CH<sub>4</sub> adsorbed on an amorphous SiO<sub>2</sub> surface with 2.1 –OTMS and 2.1 OH per nm² (intact molecule, surface coverage 0.69 nm^-2) was studied in rev-vdW-DF2//r2SCAN+rVV10 (remark: not checked against measurements; one small patch, and a learned potential made the glass; the surface is metastable, as it has a lower form), where its adsorption energy (negative if bound) equals -0.19 eV.